crystal  symmetry  system  functional  remark  highest Γ-point phonon frequency [cm^-1]
intermetallic Cr3Ni  #223  -  MEAM (force field)  without LO-TO splitting  440
scandium indium lead iodide ScInPbI6  #149  -  r2SCAN  without LO-TO splitting  191
MnHgSeTe  #156  -  SevenNet-0 (machine-learned potential)  without LO-TO splitting  185
scandium iron aluminum silicide Sc2FeAl4Si2  #139  -  HSEsol  without LO-TO splitting  414
titanium gallium bromide TiGaBr6  #148  -  SevenNet-l3i5 (machine-learned potential)  without LO-TO splitting  205
La3Au3Bi2AsH3  R3  -  PET-MAD-S 1.6 (machine-learned potential)  without LO-TO splitting  1334
intermetallic FeGaAl  #107  -  WC  without LO-TO splitting  378
HgGeZn2Te4  #12  -  PET-OMAD-S (machine-learned potential)  without LO-TO splitting  150
C6H4S4  #14  at 4.5 GPa  rVV10  without LO-TO splitting  3172
ordered Al0.875Ga0.125P0.25As0.75  #25  -  GFN1-xTB (tight binding)  without LO-TO splitting  416
ordered MnCo2Ge0.75Si0.25  #166  -  PET-OMat-S (machine-learned potential)  without LO-TO splitting  315
Rh2YB2C  #139  at 20 GPa  HSE12  without LO-TO splitting  1423
cobalt gold silicide Co2Au5Si  #55  -  PET-OMat-S (machine-learned potential)  without LO-TO splitting  395
K2NaP  P63/mmc  -  PBEsol  without LO-TO splitting  184
intermetallic NbPtIn  #189  -  MACE-MPA-0 (machine-learned potential)  without LO-TO splitting  185
Sc3VHf3N8  R-3m  -  MACE-MPA-0 (machine-learned potential)  without LO-TO splitting  627
TiSiSe  #129  on the lattice of ZrSiSe  PBEsol  without LO-TO splitting  328
HfSiSe (hafnium silicon selenide)  #129  -1% biaxial strain in the (100) plane  r2SCAN  without LO-TO splitting  345
NiCa2O3F  #129  -  PET-OMat-S (machine-learned potential)  without LO-TO splitting  635
CuTlTe2  P-4m2  -  WC  without LO-TO splitting  178
potassium indium chloride KInCl3  #148  -  N12  without LO-TO splitting  249
FeCoNi6  Pmm2  -  MACE-MPA-0 (machine-learned potential)  without LO-TO splitting  276
C10H12N2  #9  at 1 GPa  r²SCAN+D3(BJ)  without LO-TO splitting  3196
Hg2GeSiP4  I-4  -  PET-OMat-S (machine-learned potential)  without LO-TO splitting  435
intermetallic Mn6RuPd  #200  -  MACE-MPA-0 (machine-learned potential)  not the ground state; without LO-TO splitting  235
intermetallic Ca2Ag2Ni7Au  #6  -  MACE-MPA-0 (machine-learned potential)  without LO-TO splitting  251
C8O4Te2  #58  +3% biaxial strain in the (001) plane  r²SCAN+D3(BJ)  without LO-TO splitting  1828
Cs6AgAuS2  P-6m2  -  PBEsol  without LO-TO splitting  223
intermetallic RuCoCu2Al2  #42  -  PET-OMat-S (machine-learned potential)  doubtful: it relaxed to a cell whose proportions differ from the given one's by over 8%; without LO-TO splitting  391
intermetallic Mn2CoPt2Cu3  #38  -  PET-OMat-S (machine-learned potential)  without LO-TO splitting  239
intermetallic CdTa2Mo  #123  -  PBEsol  without LO-TO splitting  228
intermetallic V6WFe  #123  -  SevenNet-l3i5 (machine-learned potential)  without LO-TO splitting  263